Simulation summary

wurtzite aluminum nitride [P6$_{3}$mc], S incorporated on the N sublattice neighboring a native N interstitial by PBE0 (remark: S_N–N_i(+4) has rearranged away from the named sites; S_N–N_i(+4) may not be converged) => complex binding energy (> 0 is attractive) for S$_{\mathrm{N}}$[+1] + N$_{\mathrm{i}}$[+3] -> (S$_{\mathrm{N}}$-N$_{\mathrm{i}}$)[+4] -0.59 eV
cubic indium oxide, F incorporated on the O sublattice neighboring an In-site vacancy by HSE (remark: the host may rearrange around F_O–v_In(+1)) => complex binding energy (> 0 is attractive) for E$_{F}$ at midgap 0.84 eV
monoclinic zirconia, Ca incorporated on the Zr sublattice neighboring Hf incorporated on the Zr sublattice by HSE (remark: the host may rearrange around Ca_Zr–Hf_Zr(0); the host may rearrange around Ca_Zr(0)) => complex binding energy (> 0 is attractive) for Fermi level at the host's own trapped hole's level 0.00 eV, complex binding energy (> 0 is attractive) for neutral pair from neutral constituents 0.00 eV
rhombohedral LaAlO3 [R-3c], F on O's site next to Sr on La's site by HSE => complex binding energy (> 0 is attractive) for neutral pair from neutral constituents 5.39 eV
alpha-alumina, Mg incorporated on the Al sublattice neighboring N incorporated on the O sublattice by HSE (remark: Mg_Al–N_O(-2) is lower with its parts further apart) => complex binding energy (> 0 is attractive) for E$_{F}$ at midgap -1.01 eV, complex binding energy (> 0 is attractive) for E$_{F}$ at the CBM -1.01 eV
alpha-quartz silica [P3$_{2}$21], S incorporated on the O sublattice neighboring a native O interstitial by HSE (remark: S_O–O_i(+2) has rearranged away from the named sites; the host may rearrange around S_O–O_i(+2)) => complex binding energy (> 0 is attractive) for S$_{\mathrm{O}}$[+1] + O$_{\mathrm{i}}$[+1] -> (S$_{\mathrm{O}}$-O$_{\mathrm{i}}$)[+2] 3.33 eV
Si2N2O [Cmc21], vacancy of Si next to interstitial H by r²SCAN (remark: v_Si–H_i(-3) may not be converged; the host may rearrange around v_Si(-2); v_Si can rearrange into a lower defect) => complex binding energy (> 0 is attractive) for V$_{\mathrm{Si}}$[-2] + H$_{\mathrm{i}}$[-1] -> (V$_{\mathrm{Si}}$-H$_{\mathrm{i}}$)[-3] 4.72 eV
monoclinic hafnium oxide, Zr incorporated on the Hf sublattice neighboring the Li interstitial by HSE (remark: some electrons of Zr_Hf–Li_i(0) may be the host's own) => complex binding energy (> 0 is attractive) for neutral pair from neutral constituents 0.28 eV
beta-gallium oxide, In incorporated on the Ga sublattice neighboring a Ga-site vacancy by HSE (remark: In_Ga–v_Ga(+1) can rearrange into a lower defect; In_Ga–v_Ga can rearrange into a lower defect; the host may rearrange around In_Ga–v_Ga(+1); v_Ga(+2) can rearrange into a lower defect; the host may rearrange around v_Ga(+2); v_Ga can rearrange into a lower defect) => complex binding energy (> 0 is attractive) for Fermi level at the host's own trapped hole's level -1.05 eV
4H-silicon carbide, As incorporated on the Si sublattice neighboring a Si-on-C antisite defect by HSE (remark: As_Si–Si_C can rearrange into a lower defect) => complex binding energy (> 0 is attractive) for As$_{\mathrm{Si}}$[+1] + Si$_{\mathrm{C}}$[0] + 2 e⁻ -> (As$_{\mathrm{Si}}$-Si$_{\mathrm{C}}$)[-1] 0.69 eV
wurtzite zinc oxide, Mg incorporated on the Zn sublattice neighboring N incorporated on the O sublattice by HSE => complex binding energy (> 0 is attractive) for Mg$_{\mathrm{Zn}}$[0] + N$_{\mathrm{O}}$[0] -> (Mg$_{\mathrm{Zn}}$-N$_{\mathrm{O}}$)[0] -0.17 eV, complex binding energy (> 0 is attractive) for Mg$_{\mathrm{Zn}}$[0] + N$_{\mathrm{O}}$[-1] -> (Mg$_{\mathrm{Zn}}$-N$_{\mathrm{O}}$)[-1] -0.34 eV
wurtzite gallium nitride [P6$_{3}$mc], Al incorporated on the Ga sublattice neighboring a native N interstitial by HSE => complex binding energy (> 0 is attractive) for E$_{F}$ at the VBM 0.18 eV, complex binding energy (> 0 is attractive) for E$_{F}$ at midgap 0.08 eV, complex binding energy (> 0 is attractive) for E$_{F}$ at the CBM 0.33 eV, complex binding energy (> 0 is attractive) for neutral pair from neutral constituents 0.15 eV
zircon-type hafnium silicate, N incorporated on the O sublattice neighboring a Si-on-Hf antisite defect by PBE0 => complex binding energy (> 0 is attractive) for N$_{\mathrm{O}}$[+3] + Si$_{\mathrm{Hf}}$[0] -> (N$_{\mathrm{O}}$-Si$_{\mathrm{Hf}}$)[+3] 4.09 eV, complex binding energy (> 0 is attractive) for N$_{\mathrm{O}}$[+1] + Si$_{\mathrm{Hf}}$[0] -> (N$_{\mathrm{O}}$-Si$_{\mathrm{Hf}}$)[+1] 1.85 eV, complex binding energy (> 0 is attractive) for N$_{\mathrm{O}}$[0] + Si$_{\mathrm{Hf}}$[0] -> (N$_{\mathrm{O}}$-Si$_{\mathrm{Hf}}$)[0] 0.79 eV, complex binding energy (> 0 is attractive) for N$_{\mathrm{O}}$[-1] + Si$_{\mathrm{Hf}}$[0] -> (N$_{\mathrm{O}}$-Si$_{\mathrm{Hf}}$)[-1] 0.89 eV, complex binding energy (> 0 is attractive) for N$_{\mathrm{O}}$[-1] + Si$_{\mathrm{Hf}}$[-1] -> (N$_{\mathrm{O}}$-Si$_{\mathrm{Hf}}$)[-2] 0.58 eV, complex binding energy (> 0 is attractive) for N$_{\mathrm{O}}$[-1] + Si$_{\mathrm{Hf}}$[-2] -> (N$_{\mathrm{O}}$-Si$_{\mathrm{Hf}}$)[-3] -0.23 eV
α-quartz germanium dioxide [P3$_{1}$21], N incorporated on the O sublattice neighboring N incorporated on the O sublattice by PBE0 (remark: the host may rearrange around N_O–N_O(+2)) => complex binding energy (> 0 is attractive) for N$_{\mathrm{O}}$[+1] + N$_{\mathrm{O}}$[+1] -> (N$_{\mathrm{O}}$-N$_{\mathrm{O}}$)[+2] 3.14 eV
cubic boron nitride, Mg incorporated on the B sublattice neighboring the H interstitial by r²SCAN => complex binding energy (> 0 is attractive) for Mg$_{\mathrm{B}}$[-1] + H$_{\mathrm{i}}$[+1] -> (Mg$_{\mathrm{B}}$-H$_{\mathrm{i}}$)[0] 1.71 eV, complex binding energy (> 0 is attractive) for Mg$_{\mathrm{B}}$[-1] + H$_{\mathrm{i}}$[-1] -> (Mg$_{\mathrm{B}}$-H$_{\mathrm{i}}$)[-2] 0.19 eV
C-type yttrium oxide, N incorporated on the O sublattice neighboring N incorporated on the O sublattice by HSE => complex binding energy (> 0 is attractive) for E$_{F}$ at midgap 1.15 eV, complex binding energy (> 0 is attractive) for E$_{F}$ at the CBM -0.29 eV, complex binding energy (> 0 is attractive) for neutral pair from neutral constituents 1.02 eV
CaF2 [Fm-3m], Na on Ca's site next to O on F's site by PBE0 (remark: the host may rearrange around Na_Ca–O_F(+1); the host may rearrange around O_F(+1)) => complex binding energy (> 0 is attractive) for Na$_{\mathrm{Ca}}$[0] + O$_{\mathrm{F}}$[+1] -> (Na$_{\mathrm{Ca}}$-O$_{\mathrm{F}}$)[+1] 1.50 eV
beta-silicon nitride [P6$_{3}$/m], B incorporated on the Si sublattice neighboring the O interstitial by r²SCAN (remark: the host may rearrange around B_Si–O_i(-3); B_Si–O_i can rearrange into a lower defect; the host may rearrange around O_i(-2)) => complex binding energy (> 0 is attractive) for B$_{\mathrm{Si}}$[-1] + O$_{\mathrm{i}}$[-2] -> (B$_{\mathrm{Si}}$-O$_{\mathrm{i}}$)[-3] -0.50 eV
HfZrO4 [Pc], Al on Zr's site next to Ga on Hf's site, an ordered alloy by HSE (remark: the host may rearrange around Al_Zr–Ga_Hf(0)) => complex binding energy (> 0 is attractive) for Al$_{\mathrm{Zr}}$[0] + Ga$_{\mathrm{Hf}}$[0] -> (Al$_{\mathrm{Zr}}$-Ga$_{\mathrm{Hf}}$)[0] 1.05 eV
diamond cubic Si [Fd-3m], Al on Si's site next to N on Si's site by r²SCAN => complex binding energy (> 0 is attractive) for Al$_{\mathrm{Si}}$[-1] + N$_{\mathrm{Si}}$[+1] -> (Al$_{\mathrm{Si}}$-N$_{\mathrm{Si}}$)[0] 1.58 eV, complex binding energy (> 0 is attractive) for Al$_{\mathrm{Si}}$[-1] + N$_{\mathrm{Si}}$[0] -> (Al$_{\mathrm{Si}}$-N$_{\mathrm{Si}}$)[-1] 1.02 eV
alpha-tin monoxide [P4/nmm], Ga incorporated on the Sn sublattice neighboring an O-site vacancy by HSE => complex binding energy (> 0 is attractive) for E$_{F}$ at the VBM 0.32 eV, complex binding energy (> 0 is attractive) for E$_{F}$ at midgap 0.65 eV, complex binding energy (> 0 is attractive) for E$_{F}$ at the CBM 0.17 eV, complex binding energy (> 0 is attractive) for neutral pair from neutral constituents 0.42 eV
magnesium oxide [Fm$\bar{3}$m], Ti incorporated on the Mg sublattice neighboring a Mg-site vacancy by PBE0 => complex binding energy (> 0 is attractive) for Ti$_{\mathrm{Mg}}$[+2] + V$_{\mathrm{Mg}}$[0] -> (Ti$_{\mathrm{Mg}}$-V$_{\mathrm{Mg}}$)[+2] 0.64 eV, complex binding energy (> 0 is attractive) for Ti$_{\mathrm{Mg}}$[+2] + V$_{\mathrm{Mg}}$[-1] -> (Ti$_{\mathrm{Mg}}$-V$_{\mathrm{Mg}}$)[+1] 1.33 eV, complex binding energy (> 0 is attractive) for Ti$_{\mathrm{Mg}}$[+2] + V$_{\mathrm{Mg}}$[-2] -> (Ti$_{\mathrm{Mg}}$-V$_{\mathrm{Mg}}$)[0] 1.97 eV, complex binding energy (> 0 is attractive) for Ti$_{\mathrm{Mg}}$[+1] + V$_{\mathrm{Mg}}$[-2] -> (Ti$_{\mathrm{Mg}}$-V$_{\mathrm{Mg}}$)[-1] 1.06 eV, complex binding energy (> 0 is attractive) for Ti$_{\mathrm{Mg}}$[0] + V$_{\mathrm{Mg}}$[-2] -> (Ti$_{\mathrm{Mg}}$-V$_{\mathrm{Mg}}$)[-2] 0.17 eV
A-type lanthanum oxide, Ge incorporated on the La sublattice neighboring Hf incorporated on the La sublattice by r²SCAN => complex binding energy (> 0 is attractive) for Ge$_{\mathrm{La}}$[+1] + Hf$_{\mathrm{La}}$[+1] -> (Ge$_{\mathrm{La}}$-Hf$_{\mathrm{La}}$)[+2] 0.40 eV
zinc-blende GaAs [F-43m], As on Ga's site next to In on Ga's site by HSE => complex binding energy (> 0 is attractive) for As$_{\mathrm{Ga}}$[+2] + In$_{\mathrm{Ga}}$[0] -> (As$_{\mathrm{Ga}}$-In$_{\mathrm{Ga}}$)[+2] 0.02 eV, complex binding energy (> 0 is attractive) for As$_{\mathrm{Ga}}$[+1] + In$_{\mathrm{Ga}}$[0] -> (As$_{\mathrm{Ga}}$-In$_{\mathrm{Ga}}$)[+1] 0.00 eV, complex binding energy (> 0 is attractive) for As$_{\mathrm{Ga}}$[0] + In$_{\mathrm{Ga}}$[0] -> (As$_{\mathrm{Ga}}$-In$_{\mathrm{Ga}}$)[0] -0.01 eV
cubic scandium oxide [Ia$\bar{3}$], F incorporated on the O sublattice neighboring a Sc-site vacancy by r²SCAN (remark: the host may rearrange around F_O–v_Sc(+1)) => complex binding energy (> 0 is attractive) for F$_{\mathrm{O}}$[+1] + V$_{\mathrm{Sc}}$[0] -> (F$_{\mathrm{O}}$-V$_{\mathrm{Sc}}$)[+1] 0.82 eV
zinc-blende indium phosphide, Mg incorporated on the In sublattice neighboring Zn incorporated on the In sublattice by HSE => complex binding energy (> 0 is attractive) for Mg$_{\mathrm{In}}$[-1] + Zn$_{\mathrm{In}}$[-1] + 2 h⁺ -> (Mg$_{\mathrm{In}}$-Zn$_{\mathrm{In}}$)[0] 0.04 eV, complex binding energy (> 0 is attractive) for Mg$_{\mathrm{In}}$[-1] + Zn$_{\mathrm{In}}$[-1] -> (Mg$_{\mathrm{In}}$-Zn$_{\mathrm{In}}$)[-2] -0.30 eV
3C-gallium phosphide, Mg incorporated on the Ga sublattice neighboring Te incorporated on the P sublattice by HSE => complex binding energy (> 0 is attractive) for E$_{F}$ at the VBM 0.49 eV, complex binding energy (> 0 is attractive) for E$_{F}$ at midgap 0.49 eV, complex binding energy (> 0 is attractive) for E$_{F}$ at the CBM 0.49 eV, complex binding energy (> 0 is attractive) for neutral pair from neutral constituents 2.73 eV
zinc-blende Si$_{0.5}$Ge$_{0.5}$, Sn incorporated on the Ge sublattice neighboring a Si-site vacancy, an ordered alloy by HSE (remark: Sn_Ge(0) can rearrange into a lower defect) => complex binding energy (> 0 is attractive) for Sn$_{\mathrm{Ge}}$[0] + V$_{\mathrm{Si}}$[+1] -> (Sn$_{\mathrm{Ge}}$-V$_{\mathrm{Si}}$)[+1] 0.87 eV, complex binding energy (> 0 is attractive) for Sn$_{\mathrm{Ge}}$[0] + V$_{\mathrm{Si}}$[0] -> (Sn$_{\mathrm{Ge}}$-V$_{\mathrm{Si}}$)[0] 0.90 eV, complex binding energy (> 0 is attractive) for Sn$_{\mathrm{Ge}}$[0] + V$_{\mathrm{Si}}$[-1] -> (Sn$_{\mathrm{Ge}}$-V$_{\mathrm{Si}}$)[-1] 0.85 eV, complex binding energy (> 0 is attractive) for Sn$_{\mathrm{Ge}}$[0] + V$_{\mathrm{Si}}$[-2] -> (Sn$_{\mathrm{Ge}}$-V$_{\mathrm{Si}}$)[-2] 1.05 eV